{"compound": "orthorhombic BaI2(100)/tetragonal CaMoO4(001)", "method": "r²SCAN+rVV10 with HSE06 band edges", "VBO (BaI2 relative to CaMoO4) [eV]": 2.37, "CBO (BaI2 relative to CaMoO4) [eV]": 1.45}
{"compound": "tetragonal InGaP2(001) [zincblende (100)]/trigonal CaZn2As2(10-11)", "method": "r²SCAN+rVV10 with HSE06 band edges", "VBO (InGaP2 relative to CaZn2As2) [eV]": -0.659, "CBO (InGaP2 relative to CaZn2As2) [eV]": -0.0925}
{"compound": "I4/mmm Rb2HgO2(001) on Fm-3m GeTe(100)", "method": "r²SCAN+rVV10 with HSE06 band edges", "VBO (Rb2HgO2 relative to GeTe) [eV]": -0.527, "CBO (Rb2HgO2 relative to GeTe) [eV]": 2.58}
{"compound": "F-43m ZnSe(110) on Fd-3m Si(100), fit 4", "method": "r²SCAN+rVV10 with HSE06 band edges", "VBO (ZnSe relative to Si) [eV]": -1.18, "CBO (ZnSe relative to Si) [eV]": 0.0480, "measured": "the interface of Si with ZnSe: valence band offset = 1.25 eV (Si's edge is the higher, Si overlayer on f substrate, photoemission), conduction band offset = 0.22 eV (in size, amorphous Si on cleaved ZnSe, photoemission)"}